First-principles data

When a film of RbF(100) [Fm-3m] on MgSe<sub>2</sub>(100) [Pa-3] is calculated with r²SCAN+rVV10, the work of separation is 0.178 J/m², the shortest distance across is 3.33 Å and the interface dipole is -0.650 eV.

We ran r²SCAN+rVV10 on a film of HoTl(110) [Pm-3m] on TiO<sub>2</sub>(101) [I4<sub>1</sub>/amd] (remark: this method failed a lab check: work of separation) and found that its work of separation is 2.14 J/m².